Computed values

[ωB97M-V//ωB97X-D3(BJ)] gaseous Mo(NtBu)Cl2, name: (tert-butylimido)dichloromolybdenum (remark: a ground state's spin is unsure): change in the anion's energy on relaxing from the neutral's geometry = -0.07 eV
[LAK with a full core hole on r2SCAN geometries] Ga2O3 (amorphous), O atom (neighbours Ga at 1.87 Å (which has 5 O), Ga at 1.96 Å (5 O), Ga at 1.97 Å (5 O)), pristine structure from quench run 2, 1 eV line broadening, absolute energy scale set by the measured peak of ZnO (remark: not checked against measurements; a learned potential made the glass): peak cross-section of the O K-edge absorption (1st of 4 peaks) = 1.37 Mb, peak cross-section of the O K-edge absorption (2nd of 4 peaks) = 0.73 Mb, peak cross-section of the O K-edge absorption (3rd of 4 peaks) = 0.74 Mb, peak cross-section of the O K-edge absorption (4th of 4 peaks) = 0.48 Mb